DFT-r2SCAN gives interstitial F near the interface of amorphous HfO2 on amorphous InGa3Zn2O8 (5.4 Å into the amorphous InGa3Zn2O8 from interface 1, bonded to 1 Ga at charge +1, bonded to 2 Zn at charge -1) (remark: one site in one model; includes a wider rearrangement of the stack; involves a charge at which the stack's own anions bond to each other; the defect moves or rebonds away from this site; the same calculation in HSE06 missed its lab check) an effective correlation energy U (charge 0) of -1.41 eV.